Cu4Zn2SiGeS8 [Amm2] by r2SCAN -> volume per atom 18 A^3/atom
UPd2Ge2 [I4/mmm] by HSE06 (remark: not the ground state) -> electronic density of states near the Fermi level (within about 0.2 eV) 0.599 states/eV per atom, spin polarization near E_F 9.94 %, largest local spin magnetic moment μ_spin 2.547 μ_B; vs observed: ordered moment = 2 μB (ThCr2Si2 type, for U)
CoNi₂Ga₆ [P3̄m1, no. 164], neutral He in an interstitial position (Heᵢ), 36-atom supercell by r2SCAN (remark: doubtful: the cell's symmetry or starting geometry may have kept it from a lower structure) -> electronic density of states near the Fermi level (within about 0.4 eV) 0.442 states/eV per atom
CdMo₁₁Ir₄ [I4₁/amd, no. 141], far configuration by PBEsol -> electronic density of states near the Fermi level (within about 0.4 eV) 1.052 states/eV per atom
HfTiSi [P4/nmm, no. 129] by AM05 -> electronic density of states near the Fermi level (within about 0.2 eV) 0.808 states/eV per atom
La2Y2Zr3O12 [R-3], Lu substituting for La, 1 in 4 by HISS+SOC -> computed widest band gap in the vicinity of the Fermi level 6.530 eV, computed occupied-unoccupied gap 6.530 eV
Nb7C3N4 [P-6m2], B substituting for C (site 2 of 2), 11.1% B by PBEsol -> electronic density of states near the Fermi level (within about 0.4 eV) 0.496 states/eV per atom
BaSrTa₂O₇ [Immm, no. 71], F incorporated on the O sublattice (FO) (site 4 of 5), 1 in every 28 substituted by r2SCAN -> substitution energy 0.5 eV
K₂TlVSe₄ [I4̄2m, no. 121], (001) slab, 11.4 Å thick film by BEEF-vdW -> ionization potential (IP) 5.5 eV
BaSnO3 [C2/c], (001) surface, 11.0 Å film by PBEsol -> ionization potential (IP) 4.7 eV; vs observed: BaSnO3 (Pm-3m): ionisation energy = 7.01 eV
Fe3Pt2Pd [P2/m] by EAM (force field) -> incompressibility 201 GPa
SrMgCu10 [Pmmm], neutral Cu vacancy (site 5 of 5), 24-atom cell by PBEsol -> electronic density of states near the Fermi level (within about 0.4 eV) 0.336 states/eV per atom
chalcopyrite copper gallium telluride, Zr incorporated on the Ga sublattice (ZrGa), 1 in every 8 substituted by PBEsol -> M_tot per cell 0.927 μ_B, largest local spin magnetic moment μ_spin 0.443 μ_B
NbW₃Pt₂Al₆ [R3m, no. 160] by r2SCAN -> polycrystalline shear wave velocity 3.398 km/s, Debye temperature Θ_D from the average sound velocity 456.2 K
RuNi₂Cu₂ [R3̄m, no. 166], (112̄0) slab, 5.1 Å thick film by WC -> computed band-gap energy 0.0 eV
YSc₂AlO₆ [R3, no. 146], neutral vacant Sc site (VSc) (site 2 of 2), 40-atom supercell by HISS -> computed widest band gap in the vicinity of the Fermi level 4.171 eV, computed occupied-unoccupied gap 2.631 eV, M_tot per cell 3 μ_B, largest local spin magnetic moment μ_spin 0.563 μ_B
Ge₄SeTe₃ [Cm, no. 8], neutral vacant Te site (VTe) (site 1 of 3), 32-atom supercell by PBEsol -> average outward breathing displacement of the defect's nearest neighbours -0.261 angstrom, maximum host-atom displacement 0.704 angstrom
V₁₃Pd₃ [Amm2, no. 38], neutral vacant vanadium site (Va(V)) (site 1 of 7), 32-atom supercell by optB88-vdW -> electronic density of states near the Fermi level (within about 0.4 eV) 1.134 states/eV per atom
NiAl2, (100) film, about 8 Å thick ({100} on the underlying tetragonal axes) by optB88-vdW -> workfunction 4.5 eV
MgYPd₄Pb₂ [C2/m, no. 12] by r2SCAN -> a 8.231 angstrom, unit-cell parameter b 4.744 angstrom, cell parameter along the c axis 8.255 angstrom, density 10.41 g/cm3, ⟨d_NN⟩ 2.815 angstrom, mean nearest-neighbour (NN) distance of lead for a coordination number of 14 3.107 angstrom
GeSiO4 [I41md], neutral Si-on-Ge antisite, 48-atom cell by HSE06 -> computed widest band gap in the vicinity of the Fermi level 5.276 eV, computed occupied-unoccupied gap 5.276 eV
Cu₄Ni [I4/m, no. 87] by r2SCAN -> electronic density of states near the Fermi level (within about 0.4 eV) 0.472 states/eV per atom, G_Hill 64.25 GPa, modulus of elasticity (Hill average) 171.9 GPa, c11 245.0 GPa, c12 130.9 GPa, c13 153.7 GPa
rubidium tetrafluoromanganate(II) (Rb₂MnF₄) [C2/m, no. 12], Ni incorporated on the Mn sublattice (NiMn), 1 in every 4 substituted by r2SCAN -> substitution energy 1.9 eV
Sr₄Pb₄S₄Te₃Se [R3m, no. 160] by PBEsol -> enthalpy of formation -1.2 eV/atom